formula; symmetry; method; vibrational free energy at 50 K [meV per atom]; vibrational free energy at 100 K [meV per atom]; vibrational free energy at 200 K [meV per atom]; vibrational free energy at 298 K [meV per atom]; vibrational free energy at 600 K [meV per atom]; vibrational free energy at 1000 K [meV per atom]
Li₂Cu₃(SeO₃)₂(SeO₄)₂; C2/c; r²SCAN; 70; 68; 58; 40; -48; -220
CrF₄; C2/c; r2SCAN+U+rVV10; 64; 62; 52; 34; -57; -233
In2Sn3S7; P21/m; r²SCAN; 31; 26; 5; -27; -167; -411
gamma-GeSe; -; r2SCAN+rVV10; 25; 20; -3; -38; -187; -444
SrAg₂F₈; I422; r²SCAN; 47; 43; 27; 1; -117; -330
Ba₇Pt(BO₃)₆; R3̄; r²SCAN; 83; 81; 69; 51; -40; -211
Sr₆Sb₂AsP; P2₁/c; r2SCAN+rVV10; 20; 12; -16; -56; -223; -505
SrAlON; Pca2₁; r²SCAN; 70; 68; 58; 41; -47; -217